Calculated properties

La2Ti2O7 in Cmc21, orthorhombic | r²SCAN (remark: signs depend on the cell's orientation) | electronic EO coefficient r33^el: -1.38 pm/V | electronic EO coefficient r51^el: -1.01 pm/V | electronic EO coefficient r13^el: -0.97 pm/V | electronic EO coefficient r23^el: 0.20 pm/V | electronic EO coefficient r42^el: 0.19 pm/V